Compound  Symmetry  System  Theory  Remark  Result
Hf4CN  #65  (100) surface plane, 7.6 Å thick  DFT-PBEsol  doubtful: it includes the strain energy of another functional's geometry  surface energy per unit area 2.7 J/m2
HfWCGe  #160  B(C), sublattice concentration 1/7  DFT-r2SCAN  -  substitution energy 0.1 eV
InAl2N3  #36  V(Al)^{0} (site 1 of 2), vs. pure elements, 24 atoms/cell  DFT-r2SCAN  -  formation energy E_f 9.0 eV
TiNbCo3Al3  #166  Mn(Co), sublattice concentration 1/12  PET-OMat-S (machine-learned potential)  -  substitution energy 0.2 eV